Q: What does HSE06-D3//r2SCAN+rVV10 give for SiMe4 adsorbed on fluorinated bixbyite Y2O3(111), with 3.1 bridging F per nm² (coverage 0.52 per nm², intact) (remark: not checked against measurements)?
A: The binding energy to the surface (negative if bound) is -0.91 eV.

Q: What does r2SCAN+rVV10//rev-vdW-DF2 give for adsorbed CH<sub>3</sub>NH<sub>2</sub> on the Al-terminated ZrAl<sub>3</sub>(110) slab in the D0₂₃ structure (remark: the same calculation in rev-vdW-DF2 missed its lab check)?
A: The ΔE<sub>ads</sub> (negative for stable adsorption) is -1.26 eV and the formation energy referenced to gas-phase CH<sub>4</sub>, NH<sub>3</sub> and H<sub>2</sub> is -0.11 eV.